Computed values

compound & case & method & remark & result \\
\hline
gaseous Sn(OMe)2 & name: dimethoxotin & binary-encounter-Bethe (BEB) theory on G0W0 levels//ωB97X-D3(BJ) & this method missed its lab check & maximum total ionisation cross section by electron impact 14.0 Å² \\
gaseous Sn(OAc) & name: (acetato)tin & binary-encounter-Bethe (BEB) theory on G0W0 levels//ωB97X-D3(BJ) & this method missed its lab check & maximum total ionisation cross section by electron impact 12.2 Å² \\
gaseous SiMe2Ph & name: dimethyl(phenyl)silicon & binary-encounter-Bethe (BEB) theory on G0W0 levels//ωB97X-D3(BJ) & this method missed its lab check & maximum total ionisation cross section by electron impact 24.5 Å² \\
gaseous SiCl2(NMe3) & name: dichloro(trimethylamine)silicon & binary-encounter-Bethe (BEB) theory on G0W0 levels//ωB97X-D3(BJ) & this method missed its lab check & maximum total ionisation cross section by electron impact 22.1 Å² \\
gaseous Si(NMe2)3(OH) & name: tris(dimethylamino)(hydroxy)silane & binary-encounter-Bethe (BEB) theory on G0W0 levels//ωB97X-D3(BJ) & this method missed its lab check & maximum total ionisation cross section by electron impact 31.0 Å² \\
gaseous dmbd & name: 2,3-dimethyl-1,3-butadiene & binary-encounter-Bethe (BEB) theory on G0W0 levels//ωB97X-D3(BJ) & this method missed its lab check & maximum total ionisation cross section by electron impact 16.2 Å² \\
gaseous As(OH) & name: hydroxoarsenic & binary-encounter-Bethe (BEB) theory on Hartree-Fock orbitals with an ωB97M-V threshold & this method missed its lab check & maximum total ionisation cross section by electron impact 5.56 Å² \\
gaseous CoCl3 & name: cobalt trichloride & binary-encounter-Bethe (BEB) theory on G0W0 levels//ωB97X-D3(BJ) & not checked against measurements & maximum total ionisation cross section by electron impact 12.7 Å²; energy of the electron-impact ionisation cross-section maximum 78 eV \\